Compound	Symmetry	Case	Method	Result
LaIrSi-type BaPtAs (1 0 0)	-	terminated by As over Ba	r²SCAN+rVV10	surface energy 0.9 J/m2
wurtzite aluminum nitride	P6$_3$mc	yttrium–scandium defect pair (Y$_{Al}$–Sc$_{Al}$)	r2SCAN	binding energy (positive if they attract) (Sc_Al(0) + Y_Al(+1) → Sc_Al–Y_Al(+1)) -0.04 eV; binding energy (positive if they attract) (Sc_Al(0) + Y_Al(0) → Sc_Al–Y_Al(0)) -0.02 eV
MnTaS4	C2/m	-	r²SCAN+rVV10	formation energy -1.0 eV/atom
Sr$_3$(BO$_3$)$_2$ (strontium orthoborate)	R-3c	(0001) surface plane, terminated by BO$_3$ over 3 Sr, from the bulk band edges	HSE06	ionization energy 5.9 eV
BaNiF$_4$ (barium nickel fluoride)	Cmc2$_1$	(1 1 0) surface plane, terminated by F over Ni	r²SCAN+U	moment within spheres of topmost atoms (Ni) 1.67 μB
wurtzite-derived zinc silicon nitride	-	nitrogen on the silicon site	r²SCAN with HSE06 band edges	transition level above valence band (-2/-3) 4.65 eV; transition level below conduction band (-2/-3) 0.21 eV
Bi$_3$TeCl$_7$	P3m1	-	HSE06	theoretical layer band gap 3.21 eV
Ti5RhSb2	I4/mcm	(110) surface, ending in half a plane of Ti2Sb2 over 2 Ti	r2SCAN	moment within spheres of topmost atoms (Ti) 0.33 μB